formula & space group & theory & formation energy [eV per atom] \\
\hline
BaBiO₆Sb & P3̄1c, #163 & DFT (r2SCAN) & -1.78 \\